Zr5AlPb3 (space group P63/mcm), (0001) face, outermost layer Zr2Al, subsurface Zr3Pb3
functional: r2SCAN
work function: 3.34 eV